DFT results

| formula | system | method | remark | transition-state energy relative to that on the clean surface, both referenced to the gas phase [eV] |
|---|---|---|---|---|
| reaction Ni(EtCp)2* → Ni(cyclo[C(CHCH3)CHCHCHCH])(EtCp)* + H* on Ni/Si-terminated NiSi(111) precovered with 1.3 (EtCp) per nm² | 1.54 nm² cell | optB88-vdW//rev-vdW-DF2 | the same calculation in rev-vdW-DF2 missed its lab check on clean surfaces' barriers; the clean surface's cell may differ in width | -0.15 |
| the reaction Ti(N(CH3)2)3(Cp)* → Ti(cyclo[CCHCHCHCH])(N(CH3)2)3* + H* on Si-terminated C54-TiSi2(111) precovered with 8.8 Cl per nm² | 1.82 nm² cell | r2SCAN+rVV10//rev-vdW-DF2 | the same calculation in rev-vdW-DF2 missed its lab check on clean surfaces' barriers; the surface itself rearranges; counts from the reactant's rearranged layer; the top may be too high, as its layer is in a higher form than the reactant's; may include a further rebuilding of the surface; the clean surface was searched harder than the layer; it binds differently on the clean surface | 2.39 |